r2SCAN run on Cu (Fm-3m), ordered alloy with Si on 1 of 16 Cu sites, neutral Cu15Si cell of symmetry Im-3m, in tension along [110], other stresses relaxed finished: volume strain εV in tension at ε = 1% = 0.3 %, volume strain εV in tension at ε = 2.5% = 0.7 %, volume strain εV in tension at ε = 5% = 1.2 %, volume strain εV in tension at ε = 6.2% = 1.3 %, volume strain εV in tension at ε = 6.9% = 1.4 %, volume strain εV in tension at ε = 7.5% = 1.4 %
r2SCAN run on zinc oxide (P6_3mc, #186), wurtzite phase, under uniaxial tensile stress in the [2-1-13] direction finished: volume strain εV in tension at ε = 20.6% = -1.0 %
r2SCAN run on germanium telluride (R3m, #160), polar rhombohedral structure, uniaxial tension along [2-1-13], other stresses relaxed finished: volume strain εV in tension at ε = 10% = 7.0 %, volume strain εV in tension at ε = 11.2% = 7.9 %, volume strain εV in tension at ε = 12.5% = 8.8 %, volume strain εV in tension at ε = 15% = 10.5 %
r2SCAN run on zirconium nitride (Fm-3m, #225), pulled along [111] under a steady isostatic pressure of 8 GPa, otherwise free to deform, stress and strain zeroed after pressurization finished: volume strain εV in tension at ε = 1% = 0.4 %, volume strain εV in tension at ε = 2.5% = 1.0 %, volume strain εV in tension at ε = 5% = 2.1 %, volume strain εV in tension at ε = 7.5% = 3.1 %, volume strain εV in tension at ε = 10% = 4.4 %, volume strain εV in tension at ε = 12.5% = 5.7 %
r2SCAN run on ruthenium monosilicide (Pm-3m, #221), uniaxial tension along [100] superimposed on a constant hydrostatic tensile stress of 2 GPa, other stress components relaxed, stress and strain relative to the hydrostatic state finished: volume strain εV in tension at ε = 1% = 0.6 %, volume strain εV in tension at ε = 2.5% = 1.4 %, volume strain εV in tension at ε = 5% = 3.0 %, volume strain εV in tension at ε = 7.5% = 4.2 %
r2SCAN run on copper dialuminide (I4/mcm, #140), C16-type structure, fully relaxed shear deformation in the (110)[001] system (remark: the structure may change to another form before the highest stress; past the first instability in r2SCAN) finished: change in volume when sheared to 38.5% strain = 6.6 %
r2SCAN run on rhodium aluminide (Pm-3m, #221), tensile loading in the [100] direction, uniaxial stress state (remark: past the first instability in r2SCAN) finished: volume strain εV in tension at ε = 27.5% = 9.1 %, volume strain εV in tension at ε = 30% = 10.1 %, volume strain εV in tension at ε = 32.5% = 11.0 %, volume strain εV in tension at ε = 35% = 12.2 %, volume strain εV in tension at ε = 37.5% = 13.4 %, volume strain εV in tension at ε = 40% = 14.6 %
r2SCAN run on WC (P-6m2), WC-type structure, in shear on (11-22) along [11-2-3], other stresses relaxed finished: change in volume when sheared to 1.4% strain = 0.1 %, change in volume when sheared to 3.5% strain = 0.3 %, change in volume when sheared to 7% strain = 0.7 %, change in volume when sheared to 10.5% strain = 1.2 %, change in volume when sheared to 14% strain = 1.7 %, change in volume when sheared to 17.5% strain = 2.4 %
r2SCAN run on molybdenum phosphide (P-6m2, #187), WC-type crystal, [1-100] shear loading on (0001), cell otherwise free to relax finished: change in volume when sheared to 19.2% strain = 3.1 %, change in volume when sheared to 21% strain = 3.6 %
r2SCAN run on zirconium disilicide (Cmcm, #63), C49-type, c < a < b, shear on the (100) plane in the [001] direction, all other stresses relaxed finished: change in volume when sheared to 1.4% strain = 0.0 %, change in volume when sheared to 3.5% strain = 0.2 %, change in volume when sheared to 7% strain = 0.7 %, change in volume when sheared to 10.5% strain = 1.5 %
r2SCAN run on boron arsenide (F-43m, #216), uniaxial tension along [100] superimposed on a constant hydrostatic tensile stress of 2 GPa, other stress components relaxed, stress and strain relative to the hydrostatic state finished: volume strain εV in tension at ε = 30% = 28.9 %, volume strain εV in tension at ε = 32.5% = 31.5 %, volume strain εV in tension at ε = 35% = 34.1 %, volume strain εV in tension at ε = 37.5% = 36.5 %